Computed values

Task: estimate the HSE06 result for V<sub>C</sub><sup>×</sup> in CSi<sub>11</sub> [P-4m2, no. 115] (48-atom cell).
Answer: N(E) within ~0.4 eV of E<sub>F</sub> 0.036 states/eV per atom

Task: estimate the HSE06 result for Al<sub>Ni</sub><sup>×</sup> (next to 3 Al, 4 Hf and 4 Ni) in Al<sub>2</sub>CuHf<sub>2</sub>Ni<sub>3</sub> [P3m1, no. 156] (32-atom cell).
Answer: N(E) within ~0.4 eV of E<sub>F</sub> 0.352 states/eV per atom

Q: What does HSE06 give for AlSb<sub>2</sub>Ti<sub>5</sub> [C2/c, no. 15]?
A: The N(E) within ~0.4 eV of E<sub>F</sub> is 0.552 states/eV per atom.

Q: What does r2SCAN+SOC give for Zr<sub>Ta</sub> in IrSiTa [Pnma, no. 62] (1 in 8)?
A: The N(E) within ~0.4 eV of E<sub>F</sub> is 0.320 states/eV per atom.

Task: estimate the PBEsol result for a neutral Al vacancy (site 3 of 6) in Ir3RhAl6 [P3m1] (30-atom cell).
Answer: N(E) within ~0.4 eV of E<sub>F</sub> 0.430 states/eV per atom

Task: estimate the PBEsol result for AlCu<sub>3</sub>La<sub>2</sub> [P6<sub>3</sub>/mmc, no. 194].
Answer: N(E) within ~0.4 eV of E<sub>F</sub> 0.524 states/eV per atom, Hill-averaged shear modulus G<sub>H</sub> 39.58 GPa, Young's modulus (Voigt–Reuss–Hill average) 101.5 GPa, elastic tensor component C<sub>11</sub> 126.5 GPa, elastic tensor component C<sub>12</sub> 54.75 GPa and elastic tensor component C<sub>13</sub> 45.35 GPa

Q: What does HSE06 give for V<sub>Ge</sub><sup>×</sup> in AlCo<sub>2</sub>Ge [P4/mmm, no. 123] (32-atom cell)?
A: The N(E) within ~0.4 eV of E<sub>F</sub> is 0.282 states/eV per atom.

Q: What does PBEsol give for In substituting for Au (site 1 of 2) in Pd12Au3Sb [P4/mmm] (1 in 6)?
A: The N(E) within ~0.4 eV of E<sub>F</sub> is 0.951 states/eV per atom.

Q: What does HISS give for V<sub>Ga</sub><sup>×</sup> (5-fold site) in Ga<sub>2</sub>LaNiRh [P4/nmm, no. 129] (30-atom cell)?
A: The N(E) within ~0.4 eV of E<sub>F</sub> is 0.392 states/eV per atom.

Q: What does r2SCAN+SOC give for Ga<sub>3</sub>Nb<sub>4</sub>V [I4/mcm, no. 140]?
A: The N(E) within ~0.4 eV of E<sub>F</sub> is 0.633 states/eV per atom.

Task: estimate the PBEsol result for Al<sub>Ge</sub><sup>×</sup> (site 2 of 2) in AlFe<sub>2</sub>Ge [Pm-3m, no. 221] (32-atom cell).
Answer: N(E) within ~0.4 eV of E<sub>F</sub> 0.919 states/eV per atom, spin polarization near E<sub>F</sub> -24.32 %, total spin moment m<sub>s</sub> of the cell 3.506 μB and maximum spin magnetic moment on a single atom 0.295 μB

Q: What does v2-sregTM give for B<sub>C</sub> (site 1 of 2) in C<sub>3</sub>Hf<sub>4</sub>O [Cmmm, no. 65] (1 in 12)?
A: The N(E) within ~0.4 eV of E<sub>F</sub> is 0.225 states/eV per atom.

Task: estimate the HSE06 result for Au<sub>Al</sub><sup>×</sup> (5-fold site) in Al<sub>6</sub>AuBa [P4/mmm, no. 123] (32-atom cell).
Answer: N(E) within ~0.4 eV of E<sub>F</sub> 0.227 states/eV per atom

Q: What does PBEsol give for Vac_W (q = 0) in TiNbW2Al12 [#47] (32-site supercell)?
A: The N(E) within ~0.4 eV of E<sub>F</sub> is 0.290 states/eV per atom.

Q: What does SG4 give for Re<sub>V</sub> in A15 PdV<sub>3</sub> (1 in 24)?
A: The N(E) within ~0.4 eV of E<sub>F</sub> is 1.331 states/eV per atom.

Task: estimate the MS-PBEl result for BiPd<sub>4</sub>Se [C2/m, no. 12].
Answer: N(E) within ~0.4 eV of E<sub>F</sub> 0.497 states/eV per atom